Antimony replacing iron (next to 8 Fe) in cubic Fe3Al (triiron aluminide) [Fm-3m] (1/24 substitution) was studied in r²SCAN (remark: doubtful), where its energy of substitution equals 1.8 eV.

Within r²SCAN, S substituting for O in ilmenite CdSnO3 [R-3] (1 in 24) is found to have an energy of substitution of 2.8 eV.

Within PET-OMat-S (machine-learned potential), nickel replacing rhodium in cubic RuRhAl2 [Fm-3m] (1/8 substitution) is found to have an energy of substitution of 0.7 eV.

Within PBEsol, copper on a lattice site in face-centered cubic ruthenium metal (1/27 substitution) is found to have an energy of substitution of 0.5 eV.

Yttrium replacing niobium in 2H-niobium disulphide [P63/mmc] (1/8 substitution) was studied in mBEEF (remark: doubtful: it includes the strain energy of another functional's geometry), where its energy of substitution equals -0.6 eV.

Within r²SCAN, Ag substituting for Au (14-fold site) in LaScAu4In2 [R-3m] (1 in 16) is found to have an energy of substitution of 0.6 eV.

Within r²SCAN, Pd substituting for V in InVO4 [Cmcm] (1 in 6) is found to have an energy of substitution of 11.4 eV.

Gallium replacing tin in tetragonal Y4CSn2 [I4/mmm] (1/10 substitution) was studied in r²SCAN, where its energy of substitution equals 1.1 eV.

Te substituting for S (next to 2 Hf) in Sr2HfS4 [Pbam] (1 in 16) was studied in vdW-DF3-opt2, where its energy of substitution equals 1.4 eV.

Indium replacing bismuth (next to 1 Bi, 6 Ca and 1 Zn) in triclinic Ca2Zn2Bi3 [P-1] (1/12 substitution) was studied in r²SCAN+SOC (remark: doubtful: it includes the strain energy of another functional's geometry), where its energy of substitution equals 0.5 eV.

Within PBEsol, Ba substituting for Ca in CaTl2O4 [Cmcm] (1 in 6) is found to have an energy of substitution of 0.8 eV.

Chlorine replacing fluorine in tetragonal SrAuF4 [I4/mcm] (1/16 substitution) was studied in r²SCAN, where its energy of substitution equals 1.9 eV.

Aluminum replacing gallium (site 2 of 4) in tetragonal Ga7NAs6 [I-4m2] (1/14 substitution) was studied in HSE06 (remark: doubtful: it includes the strain energy of another functional's geometry), where its energy of substitution equals -0.3 eV.

Within HSE06, Ti substituting for Hf (4-fold site) in Hf3NbCN2 [I4mm] (1 in 15) (remark: doubtful: it includes the strain energy of another functional's geometry) is found to have an energy of substitution of -0.1 eV.

Sulfur replacing oxygen (site 2 of 3) in yavapaiite-type BaZrP2O8 (1/32 substitution) was studied in MS-PBEl (remark: doubtful: it includes the strain energy of another functional's geometry), where its energy of substitution equals 2.7 eV.

Within HSE06, Mo substituting for Nb (next to 2 Au and 12 Nb) in Nb3Au2 [I4/mmm] (1 in 15) is found to have an energy of substitution of 0.0 eV.